First-principles data

crystal, space group, case, theory, DOS within ~0.4 eV of E_F [states/eV per atom]
MgSc2Zn, Fm-3m, "Li substituting for Zn, 1 in 8", r²SCAN, 0.896
Hf2ZrTiN4, P3m1, "S substituting for N (next to 6 Hf), 1 in 16", PBEsol, 0.303